{"formula": "intermetallic Pt2Cu3Al3", "sg": "P-62m", "case": "on the lattice of Ni2Cu3Al3", "xc": "HSE06 hybrid DFT", "electronic DOS in a window of about ±0.2 eV centered on the Fermi energy [states/eV per atom]": 0.197}
{"formula": "SrLaPt2P2", "sg": "P-3m1", "xc": "DFT (PBEsol)", "electronic DOS in a window of about ±0.2 eV centered on the Fermi energy [states/eV per atom]": 0.225, "Voigt–Reuss–Hill shear modulus [GPa]": 44.73, "Hill-averaged Young's modulus [GPa]": 117.6, "elastic constant C11 [GPa]": 205.0, "elastic constant C12 [GPa]": 116.4, "elastic constant C13 [GPa]": 55.68}